First-principles data

Q: What does LDA give for VMoCl6 in P-31m, #162 ((10-10) plane strained biaxially by -1%)?
A: The N(E) within ~0.2 eV of E_F is 2.286 states/eV per atom and the highest spin magnetic moment among all atomic sites is 0.000 Bohr magnetons.

Q: What does PBE+U give for In2Cr2O7 in R-3m, #166?
A: The highest spin magnetic moment among all atomic sites is 2.940 Bohr magnetons.

Q: What does MACE-MPA-0 (machine-learned potential) give for Zn2HfSiO6 in R3, #146 (remark: without LO-TO splitting)?
A: The highest Γ-point phonon frequency is 672 1/cm.

Task: estimate the GGA-PBE result for BiAsCr2O6 in R3.
Answer: E_form -1.37 eV/atom

Q: What does PW91 give for Na6PBi in P-6m2, #187?
A: The V/N is 28.0 Å³ per atom.

Task: estimate the PBE+U result for Co3SiO5 in Pmn21.
Answer: computed k-mesh bandgap (can be wider than the actual bandgap, values under 0.1 eV given as 0) 1.94 eV

Task: estimate the LDA result for WS2 in P63/mmc (-2.4% biaxial strain in the (0001) plane).
Answer: E_strain 20.57 meV atom⁻¹ and average in-plane stress (tensile positive) -8.265 GPa

Task: estimate the LDA result for In5GaP6 in Pm, #6 (uniaxial strain ∥ [010]: -4.5%).
Answer: E_strain 15.75 meV atom⁻¹ and uniaxial stress σ (positive in tension) -4.720 GPa

Q: What does GGA-PBEsol give for ZnPbSe2 in R-3m, #166?
A: The V/N is 23.0 Å³ per atom.

Q: What does HSE06@PBE give for Ga5AlP6 in Cm (+2.25% shear strain between [001] and [010])?
A: The computed bandgap is 2.17 eV.

Q: What does rVV10 give for GaB2N2Sb in Cm, #8 (at p = 4 GPa)?
A: The N(E) within ~0.2 eV of E_F is 0.320 states/eV per atom.

Task: estimate the GGA-PBEsol result for AgEuHfWO6 in F-43m (on the lattice of NaEuHfWO6).
Answer: net spin moment 0.68 μ_B/atom

Q: What does GGA-PBE give for Na2ReMoO6 in R-3 (+2.4% shear strain between [1-100] and [0001])?
A: The N(E) within ~0.2 eV of E_F is 0.278 states/eV per atom, the E_strain is 2.102 meV atom⁻¹ and the shearing stress is 2.565 GPa.

Task: estimate the GGA-PBEsol result for B2 NiAl in Pm-3m, #221.
Answer: incompressibility 174 GPa
In experiments on it, the bulk modulus is 166 GPa.

Q: What does HSE03 give for a sheet of Mo2Se3S?
A: The computed lowest direct band-gap energy E_dir is 1.783 eV.

Q: What does GGA-PBEsol give for Ga4SbAs3 in P-43m (+3% uniaxial strain along [110])?
A: The E_strain is 6.086 meV atom⁻¹ and the uniaxial stress σ (positive in tension) is 2.780 GPa.